Computed values

monoclinic intermetallic Fe₂Ni₅ (space group C2/c, no. 15), (1 1 0) surface, film 8.0 angstroms in thickness; HSE06; vacuum work function 4.17 eV
orthorhombic V₂AuS₄ (vanadium gold sulfide) (space group Imm2, no. 44), (1 1 0) surface, film 12.3 angstroms in thickness; PBEsol; vacuum work function 4.68 eV
monoclinic ZrTiN₂ (zirconium titanium nitride) (space group C2/m, no. 12), (0 1 0) surface, film 6.2 angstroms in thickness; optB88-vdW; vacuum work function 3.44 eV
Ba4Ag2N (space group P21/m), (010) surface, 7.7 Å film; HSE06 (remark: doubtful: the cells may differ in a second way, such as a distortion that only some of them made, so their differences needn't come from the stated change); vacuum work function 2.25 eV
orthorhombic intermetallic MoRh₂ (space group Pnma, no. 62), (1 0 0) surface, film 4.7 angstroms in thickness; BEEF-vdW; vacuum work function 4.93 eV
cubic intermetallic HfPdAgAl (space group F4̄3m, no. 216), (1 1 0) surface, film 13.6 angstroms in thickness; MS-PBEl; vacuum work function 4.16 eV
tetragonal intermetallic Ni₄AgAl₅ (space group P4/mmm, no. 123), (1 1 0) surface, film 4.1 angstroms in thickness; HSE03; vacuum work function 4.71 eV
tetragonal Sr₂BiF₂ (strontium bismuth fluoride) (space group I4/mmm, no. 139), (1 0 1) surface, film 7.8 angstroms in thickness; PBEsol (remark: doubtful); vacuum work function 2.17 eV
HfZrAsP (space group P-3m1), (11-20) surface, 9.2 Å film; PBEsol; vacuum work function 3.98 eV
tetragonal intermetallic Ba₄Sr₄Ca₅ (space group I4/m, no. 87), (1 0 0) surface, film 22.2 angstroms in thickness; vdW-DF2; vacuum work function 2.69 eV
V₄Ni₂P₃ (vanadium nickel phosphide), thin (010)-oriented layer, approximately 10 Å in thickness, {10-10}-oriented in the parent hexagonal frame, tantalum in place of the outermost vanadium; r2SCAN; vacuum work function 3.99 eV
rhombohedral intermetallic RhCoPt₂ (space group R3̄m, no. 166), (112̄0) surface, film 5.4 angstroms in thickness; PBEsol; vacuum work function 5.13 eV